First-principles data

ωB97X-D3(BJ) run on gaseous CH2=CMeCOOMe⁺, doublet, cation of: methyl methacrylate finished: minimum C-H bond length = 1.094 Å, longest C–H bond distance = 1.106 Å, minimum C-O bond length = 1.219 Å, longest C–O bond distance = 1.468 Å, length of the shortest C-C bond = 1.387 Å, maximum C-C bond length = 1.496 Å